N on O's site in amorphous In-Ga-Zn oxide (In:Ga:Zn = 1:4:1), at an O site originally bonded to Ga at 1.80 Å, Ga at 1.81 Å, Ga at 2.03 Å
functional: HSE06
remark: a learned potential made the glass; not checked against measurements, and a related check on crystals missed; the RPA puts such levels lower in energy; one site in one model; includes a lasting rearrangement of the glass
(+1/−1) thermodynamic transition level below the conduction band edge: 0.62 eV

the gas-phase dissociative electron attachment e⁻ + CH2(SiMe3)2 → (CH3)2SiCH2Si(CH3)3⁻ + CH3, parent molecule: bis(trimethylsilyl)methane
functional: CCSD(T)//ωB97X-D3(BJ)
remark: not checked against measurements
0 K thermochemical limit for the reaction: 2.82 eV

a-In–Ga–Zn–O with cation ratio In:Ga:Zn = 2:1:2, In atom (neighbours O at 2.06, 2.07, 2.13 and 2.13 Å; nearest metal Zn at 3.14 Å; 1.91 Å from the defect) at an O vacancy (charge +1; the missing O was bonded to 1 In, 1 Ga and 1 Zn; nearest metals Zn at 1.8 Å, In at 1.9 Å, Ga at 2.4 Å, Zn at 3.0 Å and In at 3.3 Å)
functional: LAK on r2SCAN geometries
remark: not checked against measurements; a learned potential made the glass; the isotropic part lacks core polarization; this form is never the stable one in HSE06
¹¹⁵In Fermi contact hyperfine coupling: 864 MHz
principal ¹¹⁵In hyperfine coupling constant of least magnitude: 822 MHz
middle eigenvalue of the In-115 hyperfine matrix (ordered by magnitude): 825 MHz
¹¹⁵In hyperfine coupling tensor principal component (largest in magnitude): 946 MHz

gaseous GaMe3(PMe3)
functional: PBE0-D3(BJ)
Ga-C bond length (central atom to ligand): 1.991 Å
Ga-P bond length (central atom to ligand): 2.486 Å
IAO net atomic charge on the central gallium atom: 0.65 e
central-atom Ga charge from Bader charge analysis: 1.27 e

(0001)-oriented β-Si₃N₄ with surface concentrations of 6.0 × 10¹⁴ NH₂/cm² and 6.0 × 10¹⁴ NH/cm², surface N atom (bonded to 3 Si, and to Hf of the adsorbate; 1.2 Å below the adsorbate-free surface's top heavy atom) beside the adsorbed product of the step N-H* + N-Hf(NMe2)3* → (N)2Hf(NMe2)2* + HNMe2 (earlier: Hf(NMe2)4 binds at N-H and loses NMe2 as HNMe2), at a coverage of 0.67/nm²
functional: HSE06 ΔSCF on r2SCAN+rVV10 geometries
remark: its lab check passed, but had no case like this; the product may have lower forms
N 1s XPS binding energy referred to the vacuum level of the surface before adsorption and calibrated to a single measured peak: 400.78 eV
N 1s chemical shift referenced to the substrate's own N 1s line: 0.35 eV

the asymmetric 27.8° grain boundary (2 -8 7)/(-10 4 1) (Σ13) in L12 Al3Lu
functional: LAK + Landauer transport
remark: the same calculation in r2SCAN missed its lab check on pure metals' clean boundaries; a lower structure may exist
RA: 1.83 fΩ m²
electron reflection coefficient R (mean), (2 8̄ 7) side incidence: 50.7 %
electron reflection coefficient R (mean), (1̄0 4 1) side incidence: 51.4 %
Landauer G/A: 0.2784 ×10¹⁵ S/m²

α-cristobalite SiO₂(101) terminated by 4.9 non-geminal single silanol groups per nm², reaction O-HfCl(OH)2* + H2O → O-Hf(OH)3* + HCl (co-reactant's ligand exchange; following O-H* + HfCl4 → O-HfCl3* + HCl and then O-HfCl3* + H2O → O-HfCl2(OH)* + HCl and then O-HfCl2(OH)* + H2O → O-HfCl(OH)2* + HCl; the grafted Hf is bonded to one O and one OH of the surface), 1.63 nm² surface cell
functional: r2SCAN+rVV10
new Hf-O bond length in the product: 1.91 Å

beta-Ga₂O₃, Al–vacancy defect pair (Al_Ga–Va_Ga), charge -1, spin 1, on the Ga site with 4 O at a mean 1.84 Å and the Ga site with 4 O at a mean 1.84 Å, about C2h symmetry, nucleus: Al with 6 O at 1.91 to 1.98 Å, part of the defect, 3.73 Å from the atom with the most spin
functional: HSE06
remark: the isotropic part lacks core polarization
²⁷Al isotropic hyperfine coupling constant: -0.61 MHz
²⁷Al dipolar hyperfine coupling b (A∥ = a_iso + 2b): 0.40 MHz

α-Al₂O₃ (surface orientation (0001), no adsorbates), ordered monolayer of the alcohol C4H10O (R-OH → RO* + H*, R = butyl, H* on a surface anion), molecules packed at 3.41 per nm², 2 to a cell
functional: BEEF-vdW on rev-vdW-DF2 geometries
remark: this kind of calculation missed its lab check; such changes were mostly too negative; protons moved, so the layer isn't quite the equation's product; a surface atom has sunk, which raises the work function, and another form may be as low
coating-induced vacuum level shift without band bending: -0.29 eV

aqueous-phase B–O cleavage of the borosilicate glass model B(OH)₂–OSi(OH)₃ by the HF/H₃O⁺ combination, associative mechanism, 3 additional explicit waters, preformed etchant complex at 1 mol/L
functional: B3LYP-D4/C-PCM
remark: this method missed its lab check
rise in G at 25 °C evaluated between the same two points as the ωB97M-V barrier: 36.2 kJ mol⁻¹

wurtzite ZnO (P63mc), Ag on Zn's site, charge 0, spin 1/2, about C3v symmetry, nucleus: Zn with 4 O at 1.95 to 1.98 Å, 3.23 Å from the atom with the most spin, mean of 3 alike
functional: HSE06
quadrupole coupling constant of ⁶⁷Zn: 2.96 MHz
asymmetry parameter η: 0.03
Voronoi spin population of the atom: 0.003 electrons
local s-channel spin population (PAW-sphere projection): -0.001 electrons
integrated d spin density inside the atomic PAW sphere: 0.003 electrons

regular silicon-silicon bond near the interface of SiO₂ with (001) silicon (structural model 2), z = 1.9 Å into Si, with z = 0 at interface 1
functional: HISS
remark: one site in one model; shallow levels aren't counted
most stable charge state over the full Si bandgap: 0.00 e

monoclinic HfO₂ (P2₁/c), In–vacancy defect pair (In_Hf–Va_O), charge -2, spin 1/2, on the O site with 3 Hf at a mean 2.08 Å, about C1 symmetry, nucleus: Hf with 7 O at 2.08 to 2.23 Å, 3.33 Å from the atom with the most spin
functional: DD-PBE0 on HSE06 geometries
Voronoi spin population of the atom: 0.095 electrons

bare NiSi(010), in the setting Pnma, whose b is the shortest axis, tricarbonyl(trimethylenemethane)ruthenium adsorbed on a full inhibitor layer of aniline (bound by aniline → C6H6N* + H*; 2.7 per nm²), less one molecule per cell,, 1.13 nm² cell, gas at 10 Pa
functional: transition-state theory on optB88-vdW//r2SCAN+rVV10
remark: not checked against measurements; the slab has a lower form; with estimated vibrations
log10 of the equilibrium site occupancy (fraction of sites) by the intact molecule at 250 °C, neglecting reactions: -4.7

rutile TiO2 (P42/mnm), Ta on Ti's site
functional: HSE06
remark: a further charge may be stable; this method missed its lab check
highest stable charge state: 1 e
lowest stable charge state q: 0.00 e

bare TiN(100) surface, reaction Ru(PhEt)(Et-chd) → Ru(PhEt)* + Et-chd* (Ru(PhEt)(Et-chd) = (1-ethyl-1,4-cyclohexadiene)(ethylbenzene)ruthenium) at a full inhibitor layer of pyridine (bound by pyridine → C5H4N* + ½ H2; 4.5 per nm²), 1.78 nm² supercell
functional: optB88-vdW//r2SCAN+rVV10
remark: not checked against measurements; a structure isn't fully relaxed; a surface atom is drawn up, over an unknown barrier; from a constrained structure, not a true saddle
apparent barrier (transition state vs. separated reactants): 6.17 eV
transition-state destabilization by the inhibitor (positive if raised), inhibited minus uninhibited surface at their respective best sites: 6.19 eV

cubic Ru (Fm3̄m), Y solute atom at an Ru lattice site, coherent TB on (111),
functional: r²SCAN
remark: this method missed its lab check; the reference site may not be converged
Δγ per 1% of sites (dilute random solution estimate): 8.0 mJ/m²

gas-phase ligand exchange Pt(CH3)3Cp + SiH2Cl2 → Pt(CH3)2CpCl + SiH2ClCH3
functional: PBE0-D3(BJ)//ωB97X-D3(BJ)
remark: not checked against measurements
molar reaction enthalpy ΔrH at T = 298 K: 14.5 kJ mol⁻¹

the gas-phase dissociative electron attachment e⁻ + GaMe2(AsH3) → GaMe2⁻ + AsH3
functional: CCSD(T)//ωB97X-D3(BJ)
remark: not checked against measurements
0 K thermochemical limit for the reaction: -0.85 eV

monoclinic InGaZnO₄ (P2/m), Sn–vacancy defect pair (Sn_In–Va_In), Ga and Zn ordered in rows, charge -1, spin 1/2, on the In site with 6 O at a mean 2.19 Å and the In site with 6 O at a mean 2.19 Å, about C1 symmetry, nucleus: In with 6 O at 2.14 to 2.22 Å, 5.07 Å from the atom with the most spin
functional: HSE06
remark: the isotropic part lacks core polarization
principal ¹¹⁵In hyperfine coupling constant of smallest magnitude: -4.85 MHz
A(¹¹⁵In) principal value (second largest in magnitude): -5.51 MHz
largest-magnitude principal value of the ¹¹⁵In hyperfine tensor: -5.68 MHz

CCCCC adsorbed on Al/Ir-terminated IrAl(110)
functional: r2SCAN+rVV10//rev-vdW-DF2
remark: the same calculation in rev-vdW-DF2 missed its lab check
formation energy with CH₄(g) and H₂(g) as reference states: 10.54 eV

vapor-phase conversion of ZrCl₄ and SiH₂Cl₂ into ZrHCl₃ and SiHCl₃ by exchange of ligands
functional: transition-state theory with Eckart tunneling on PBE0-D3(BJ)//ωB97X-D3(BJ)
remark: not checked against measurements; a lower saddle may exist
log₁₀[k∞(100 °C)/(cm³ molec⁻¹ s⁻¹)]: -27.8
log₁₀[k∞(200 °C)/(cm³ molec⁻¹ s⁻¹)]: -25.1
log₁₀[k∞(300 °C)/(cm³ molec⁻¹ s⁻¹)]: -23.3
log₁₀[k∞(400 °C)/(cm³ molec⁻¹ s⁻¹)]: -21.9

cubic CoSi₂ (Fm3̄m), Si antisite on the Co site (Si_Co)
functional: PBEsol + dilute-defect thermodynamics with r2SCAN vibrations
remark: not checked against measurements; the vibrations may not be converged with the k-points
log₁₀ of the thermal-equilibrium defect concentration per lattice site at 400 °C at exact stoichiometry: -6.6
base-10 logarithm of the equilibrium number of defects per lattice site at 400 °C in off-stoichiometric material with 0.2 at.% excess cobalt: -11.8
base-10 logarithm of the equilibrium number of defects per lattice site at 400 °C in off-stoichiometric material with 0.2 at.% excess silicon: -2.7

gas-phase reaction HfMe4 + H2S → HfMe3(SH) + CH4
functional: CCSD(T)//PBE0-D3(BJ)
remark: not checked against measurements; a structure keeps a stray imaginary mode
ΔH(298 K) of reaction: -143.3 kJ mol⁻¹